First-principles data

InSbTe2 (R-3m, no. 166)
functional: HISS
calculated E_g: 0.00 eV

Mg6Pd5Sn intermetallic (Immm, no. 71), (010) facet, 10.0 Å slab
functional: HISS
calculated E_g: 0.00 eV

TaRu6Ga5 (Cmmm), (010) surface, 6.4 Å film
functional: rMS-RPBEl
calculated E_g: 0.00 eV

Hf2ZrRu3Ge2Si (Amm2, no. 38)
functional: r²SCAN+SOC
calculated E_g: 0.00 eV

SnPtS2Se2 (C2/m, no. 12), isolated sheet, 2-layer
functional: HSE06+D3
calculated E_g: 1.51 eV

(001)-oriented LiCrGe2O6 surface (C2/c, no. 15), 5.1 Å slab
functional: HSE06
calculated E_g: 3.14 eV

Pt3Pd2, (110) film, about 8 Å thick ({100} on the underlying cubic axes), with Ni for the outermost Pd
functional: HSE06
calculated E_g: 0.00 eV

HfFe4Ge2 (hafnium iron germanide) (P4_2/mnm, no. 136), (100) facet, 3.5 Å slab
functional: r²SCAN
calculated E_g: 0.00 eV

Ag7Cu2 (P-1), (100) surface, 9.6 Å film
functional: HISS
calculated E_g: 0.00 eV

Mg6AgAl (I4/mmm), (100) surface, 8.9 Å film
functional: SG4
calculated E_g: 0.00 eV

Ti3RhCo4Ir4 intermetallic (P2/m, no. 10)
functional: HSE12s
remark: doubtful: the cell isn't fully relaxed
calculated E_g: 0.00 eV

Tl2VCl5F (I4mm, no. 107)
functional: HSE06
calculated E_g: 1.93 eV